Computed values

At the r2SCAN+rVV10 level, the (012) face of Mn₃Fe (Pmmm, orthorhombic) shows an E_vac − E_F of 4.59 eV.